First-principles data

We ran DFT-PBEsol on LaSc2BiO6 [R3, No. 146] and found that its ε∞ (isotropic average) is 5.592.
When the (11-20) surface of NiAs-type PtSn [P63/mmc, No. 194] (t_film = 8.2 Å) is calculated with DFT (r2SCAN), the work function Φ is 4.7 eV.
We ran DFT-PBE on the (0 1 0) surface of InGaAsP [Pmc21, No. 26] (t_film = 21.5 Å) and found that its electron affinity is 4.2 eV.
When P substituting for Sn (site 1 of 2) in Sn [P63/mmc] (3.12% P) is calculated with DFT (r2SCAN), the electronic DOS in a window of about ±0.4 eV centered on the Fermi energy is 0.126 states/eV per atom.
We ran SevenNet-0 (machine-learned potential) on the (1 1 0) surface of fcc Ru (t_film = 5.4 Å) and found that its surface energy per unit area is 3.0 J m-2.
When PbSn4Se5 [I4/mmm, No. 139] is calculated with PET-OMAD-S (machine-learned potential), the average volume per atom is 27 A^3/atom.
When SnSi5C2 [P-42m, No. 111] is calculated with DFT-PBEsol (remark: doubtful: the cell and its end members may not have kept one structure), the enthalpy of mixing ΔH_mix from the P-43m end members Sn3Si5 and Si5C3 is 208.2 meV/atom.
We ran PBE+D3(BJ) on the (1 0 0) surface of CsKH2F4 [I422, No. 97] (t_film = 5.9 Å) (remark: doubtful: it includes the strain energy of another functional's geometry) and found that its surface energy per unit area is 0.2 J m-2.
We ran rev-vdW-DF2 on Al5PAs4 [R3m] and found that its harmonic mean of the directional hole effective masses is 0.258 m_e.
When ScGa2AlO6 [R3, No. 146] is calculated with LAK (remark: doubtful), the harmonic mean of the directional hole effective masses is 2.497 m_e.
We ran SCAN on TaNbVC2N [Pm, No. 6] (remark: doubtful: it includes the strain energy of another functional's geometry) and found that its enthalpy of mixing ΔH_mix from the P-6 end members TaNbVN3 and TaNbVC3 is -10.58 meV/atom.
When Ta(Sc) in B2 ScAl (substitution level 1/16) is calculated with DFT-PBE, the electronic DOS in a window of about ±0.4 eV centered on the Fermi energy is 0.553 states/eV per atom.